* alpha-B (10-11) surface [R-3m], film thickness 4.0 Å: HISS ionization potential 5.3 eV
* TlTaSe3 (001) surface [Pnma], film thickness 22.1 Å: HSE06 ionization potential 5.5 eV
* In3GaTe2Se2 [Pm], free-standing 2D crystal, layer count 2: r²SCAN+D3(BJ) (remark: doubtful) ionization potential 5.6 eV
* NaCdAs (110) surface [F-43m], film thickness 13.8 Å: SCAN+rVV10 ionization potential 3.7 eV
* SrN6 (010) surface [Fddd], film thickness 5.7 Å: TPSS ionization potential 5.8 eV
* BeZnS2 (010) surface [Pmc2_1], film thickness 6.3 Å: LDA ionization potential 6.3 eV
* WMo3Se4Te4, neutral Te monovacancy (site 2 of 4) in a sheet, periodic cell with 72 atoms: LDA (remark: doubtful) ionization potential 5.7 eV
* In2PAs (100) surface [Pca2_1], film thickness 10.9 Å: AM05 ionization potential 4.8 eV
* Cd2Hg3STe4 (010) surface [Cm], film thickness 9.0 Å: PBEsol ionization potential 5.2 eV
* LiCl (110) surface [P4_2/mnm], film thickness 11.6 Å: PBEsol ionization potential 5.9 eV
* Sc2As2STe5, sheet: optB88-vdW (remark: doubtful) ionization potential 5.0 eV
* ScTaS4 [P2/m], free-standing 2D crystal, layer count 3: rev-vdW-DF2 ionization potential 6.2 eV
* TlCdCrCl6 [P312], (11-20) surface, 6.5 Å film: r2SCAN ionization potential 7.2 eV
* tetragonal antiperovskite Li2HOCl, free-standing 2D crystal, 1-layer-thick film: r²SCAN+D3(BJ) (remark: doubtful) ionization potential 8.9 eV
* LaNiBi [F-43m], (110) surface, 11.7 Å film: HSEsol ionization potential 3.6 eV
* SnTe2 (110) surface [Pa-3], film thickness 7.9 Å: HSE06 (remark: doubtful: this k-mesh is coarse for a metal) ionization potential 4.6 eV
* rock salt KBr (001) surface, film thickness 16.4 Å: SCAN ionization potential 6.2 eV [expt.: KBr (Fm-3m): ionisation energy 8.37 eV (photoelectric threshold)]
* Cd3Zn2Se2Te3 (11-20) surface [R3m], film thickness 8.7 Å: BEEF-vdW ionization potential 5.6 eV
* KHO (010) surface [P2_1/c], film thickness 3.9 Å: optB88-vdW ionization potential 4.2 eV
* Cs4RbCuSb2 (10-10) surface [R-3m], film thickness 9.1 Å: r2SCAN ionization potential 1.4 eV
* alpha-cristobalite SiO2 [P41212], (001) surface, 7.0 Å film: HSE06 ionization potential 9.3 eV [expt.: SiO2 (amorphous): ionisation energy 9.4 eV]
* Re2SSeTe2 [P-1], free-standing 2D crystal, layer count 2: HSE06+D3(BJ) ionization potential 5.4 eV
* CsPrS2 (11-20) surface [R-3m], film thickness 4.2 Å: PBEsol ionization potential 3.1 eV
* BaCdBiF, slab cut parallel to the (100) plane, ≈9-Å-thick layer with the outermost Bi substituted by As, indices in the ordered crystal's lattice basis: HSE06 ionization potential 2.8 eV